We ran PBEsol on a freestanding sheet of Sn2HfSSe5 (isotropic in-plane strain of -0.75%) and found that its E_vac − E_CBM is 5.53 eV.
When a freestanding sheet of Bi3SbTe6 is calculated with HSE06@PBE, the E_vac − E_CBM is 4.25 eV.
We ran LDA on a freestanding sheet of ordered In0.5Ga0.5S (remark: doubtful) and found that its E_vac − E_CBM is 4.23 eV.
We ran HSE06@PBE on a freestanding sheet of zinc oxide (isotropic in-plane strain of +0.75%) and found that its E_vac − E_CBM is 3.19 eV.
We ran HSE06@PBE on a freestanding sheet of zirconium diselenide (uniaxial strain of +6% in the sheet plane, transverse to the shortest primitive vector, no Poisson relaxation) and found that its E_vac − E_CBM is 4.63 eV.
We ran PBE0@PBE on a freestanding sheet of Nb4SiTe4 (remark: doubtful: the step to a band edge, which was taken from another method's bands, may not hold here) and found that its E_vac − E_CBM is 4.36 eV.
When a freestanding sheet of tin selenide (in the unit cell of GeSe) is calculated with PBE, the E_vac − E_CBM is 3.32 eV.
When a freestanding sheet of Sn2SiS6 is calculated with PBE, the E_vac − E_CBM is 5.34 eV.
We ran r2SCAN on a sheet of CrGaBr6 and found that its E_vac − E_CBM is 4.86 eV.
When a freestanding sheet of BiSb3Se3Te3 is calculated with PBE+D3(BJ) (remark: doubtful), the E_vac − E_CBM is 4.75 eV.
We ran WC on a sheet of BiScTe3 (remark: doubtful) and found that its E_vac − E_CBM is 3.95 eV.
When a freestanding sheet of ordered W0.5Mo0.5O2 is calculated with optB88-vdW, the E_vac − E_CBM is 5.78 eV.
When a freestanding sheet of Sn2TiS6 is calculated with PBEsol, the E_vac − E_CBM is 5.92 eV.
We ran HSE06@PBE on a freestanding sheet of tin monosulfide (in the unit cell of SnSe) and found that its E_vac − E_CBM is 3.26 eV.
When a freestanding sheet of ordered W0.5Mo0.5S2 is calculated with revPBE, the E_vac − E_CBM is 3.91 eV.
When a freestanding sheet of MoW2S6 (isotropic in-plane strain of -1%) is calculated with rVV10, the E_vac − E_CBM is 3.96 eV.
We ran optB88-vdW on a freestanding sheet of Bi2Sb2STe5 (remark: doubtful) and found that its E_vac − E_CBM is 4.90 eV.
We ran PBEsol on a freestanding sheet of In4TeSeS2 (-2% in-plane uniaxial strain perpendicular to the shortest lattice vector) (remark: doubtful) and found that its E_vac − E_CBM is 4.36 eV.
We ran r2SCAN on a sheet of SnHgSeTe (+2.25% biaxial strain in its plane) (remark: doubtful) and found that its E_vac − E_CBM is 4.61 eV.
When a freestanding sheet of SnZrS2Se2 (isotropic in-plane strain of +1.5%) is calculated with HSE06 (remark: doubtful), the E_vac − E_CBM is 5.99 eV.
When a sheet of Sn3Se5S is calculated with LDA, the E_vac − E_CBM is 5.56 eV.
When a sheet of ZrSn3S8 is calculated with r2SCAN+rVV10, the E_vac − E_CBM is 5.91 eV.
When a sheet of SnSSe (+2% biaxial strain in its plane) is calculated with PBEsol, the E_vac − E_CBM is 5.42 eV.
We ran HSE06@PBE on a sheet of InTe (on the lattice of InSe) and found that its E_vac − E_CBM is 3.38 eV.